Computed values

At the r²SCAN level, PaUSbN2 in I4mm shows a net magnetization of 0.24 T and a spin polarization ratio at the Fermi level of 99 %. According to r²SCAN, Mg3CuAg2In3 in P-62m has a magnesium electric field gradient (V_zz) of 0.30 ×10²¹ V/m², an asymmetry parameter of the electric field gradient at Mg of 0.96, an absolute value of eQV_zz/h at the magnesium nucleus of 1.45 MHz, a position of the highest-frequency peak in the magnesium NQR spectrum of 0.386 MHz, a copper electric field gradient (V_zz) of 1.98 ×10²¹ V/m² and an asymmetry parameter of the electric field gradient at Cu of 0.00.